At the r2SCAN meta-GGA level, Cr2Pd2Ag3Au (space group Fmmm) shows a Poisson's ratio from the Hill-averaged bulk and shear moduli of 0.337, a vL (polycrystal) of 4.173 km/s, a vt (polycrystal) of 2.072 km/s and a θD from the mean sound velocity of 273.7 K. According to DFT (PBEsol), RuRhCr2P4 (space group Pm) (remark: not the ground state) has a Poisson's ratio from the Hill-averaged bulk and shear moduli of 0.265, a vL (polycrystal) of 6.827 km/s, a vt (polycrystal) of 3.859 km/s and a θD from the mean sound velocity of 549.5 K.